| Crystal | Case | Theory | Remark | Result |
|---|---|---|---|---|
| amorphous In-Ga-Zn-O (In:Ga:Zn = 2:3:1) | O atom (bonded to 1 In, 1 Ga and 1 Zn; 3.75 Å from the defect) at an O vacancy holding two H (charge +2; as one H on metal and a hydroxyl; the missing O was bonded to 1 In and 2 Ga; nearest metals Ga at 1.9 Å, In at 2.1 Å, Ga at 2.5 Å, In at 3.1 Å and Ga at 3.5 Å) | LAK on r2SCAN geometries | such values missed their lab check; a learned potential made the glass; the sign means little, as η is near 1 | ¹⁷O quadrupolar coupling constant C_Q 3.69 MHz |
| amorphous In-Ga mixed oxide with a molar In-to-Ga ratio of 1:1 | In atom (bonded to 5 O at 2.08 to 2.26 Å) (the lower in coupling of 2 such), undefected host, quenched structure no. 8 | r2SCAN with semicore states | such values missed their lab check, which had only other elements; a learned potential made the glass | ¹¹⁵In NQCC (C_Q) 226 MHz |
| polar orthorhombic (Pca21) ZrO2 with Sc on 6.25% of the cation sites and Cl on 3.12% of the anion sites | stress-free, one quasi-random Zr30Sc2O62Cl2 cell | r2SCAN+rVV10 | - | effective CN of Sc 5.9; average bond length lav of Sc 2.139 Å; effective CN of Zr 6.6; average bond length lav of Zr 2.151 Å; effective CN of O 3.4; average bond length lav of O 2.147 Å |
| bare monoclinic-phase HfO2 (001) substrate | F atom (bonded to 2 Hf of the surface; one of 3 alike) of reacted NF3 (split into N (on O) and 3 × F (on Hf)), adsorbed at an areal density of 0.95/nm² | r2SCAN ΔSCF on r2SCAN+rVV10 geometries | not checked against measurements; the surface is metastable, as it has a lower form; other products may be lower | F 1s core-electron binding energy shift (ΔCEBE) relative to F bound to N in an isolated NF3 molecule -4.23 eV; F 1s CLS in the initial-state approximation, relative to F bonded to N in isolated NF3 molecules -2.47 eV; final-state relaxation contribution to the F 1s chemical shift from fluorine bonded to nitrogen in the free NF3 molecule -1.76 eV |